DFT results

PBE predicts that lead sulphide (PbS) in P-62m, #189 has a calculated density of 4.04 g/cc, an energy relative to competing phases of 162 meV/atom and a cohesive energy of 3.39 eV per atom. Experimentally, PbS (Fm-3m) has a density of 7.61 g/cm³ (298 K) and a cohesive energy of 2.95 eV per atom (heats of formation).
r2SCAN predicts that potassium hydride (KH) in Fm-3m, #225 has a calculated density of 1.47 g/cc, an energy relative to competing phases of -90 meV/atom and a cohesive energy of 1.88 eV per atom. In the lab, it shows a density of 1.43 g/cm³ (B1) and a cohesive energy of 88 kcal/mol, or 1.91 eV per atom (atomization energy per formula unit).
r2SCAN predicts that Sr₂Ta₂W₂O₁₃ in I4/mmm, #139 has a calculated density of 7.42 g/cc, an energy relative to competing phases of 104 meV/atom and a cohesive energy of 6.67 eV per atom.
r²SCAN+rVV10 predicts that TlAgS₂ in Pna2₁, #33 has a calculated density of 6.18 g/cc, an energy relative to competing phases of 24 meV/atom and a cohesive energy of 3.12 eV per atom.